At the r2SCAN+rVV10 level, AlSiO<sub>x</sub> glass (Al:Si = 61:39) (remark: a learned potential made the glass) shows a volumetric mass density of 2.75 g/cc. According to r2SCAN+rVV10, amorphous La59Hf41 oxide (remark: a learned potential made the glass) has a mass per unit volume of 7.399 g/cc, a Young's modulus E of 92.800 GPa, a ⟨CN_cation⟩ of 6.480, an average bond length of 2.340 Å and an E<sub>form</sub> of -3.741 eV per atom.